Calculated properties

hydroxylated α-cristobalite SiO2(101) (single silanols, 4.9 OH/nm²), band of the umbrella of CH3 bonded to C (one mode per cell) at the reacting site after the step O-H* + Hf(MeCp)2Me(OMe) → O-Hf(MeCp)Me(OMe)* + MeCpH, 1.6 nm² supercell / DFT (PBEsol) (remark: not checked against measurements; the product may have lower forms; rough, from few k-points) / infrared intensity (per cell, summed over both in-plane directions) 0.3 km/mol
a-InGaZnO4 terminated by OH at an areal density of 6.9 nm⁻², band of the Sn-O stretch of OH bonded to Sn (one mode per cell) at the reacting site after the step O-SnMe3* + H2O → O-SnMe2(OH)* + CH4 (earlier: SnMe4 binds at O-H and loses Me as CH4), 1.2 nm² supercell / r²SCAN+rVV10 (remark: not checked against measurements; one small patch, and a learned potential made the glass; the product may have lower forms) / infrared intensity (per cell, field normal to the surface) 0.0 km/mol
clean Ru(0001) surface, band of the bend of CH bonded to two C and Ru (mixed with the C-C stretch of CH bonded to two C and Ru; the 4th highest in wavenumber of 7 such; 6 modes per cell) at the reacting site after the step RuCp2 → Ru(C5H5)* + C5H5*, 1.0 nm² supercell / r²SCAN+rVV10 (remark: not checked against measurements; the product may have lower forms) / infrared intensity (per cell, field normal to the surface) 1.2 km/mol
Si(100)-(2×1), with one H on each dimer atom, band of the antisymmetric stretch of H bonded to two B (the higher in wavenumber of 2 such; one mode per cell) at the reacting site after the step Si-H* + B2H6 → Si-B2H5* + H2, 1.2 nm² cell / r²SCAN+rVV10 (remark: not checked against measurements; the product may have lower forms) / infrared intensity (per cell, field normal to the surface) 0.1 km/mol
β-Si3N4(0001) with 6.0 NH2 and 6.0 NH per nm², band of the bend of NH bonded to two Si (the highest in wavenumber of 3 such; one mode per cell) at the reacting site after the step N-HfCl3* + NH3 → N-HfCl2(NH2)* + HCl (earlier: HfCl4 binds at N-H and loses Cl as HCl), 1.5 nm² cell / DFT (PBEsol) (remark: not checked against measurements; the product may have lower forms) / infrared intensity (per cell, field normal to the surface) 0.3 km/mol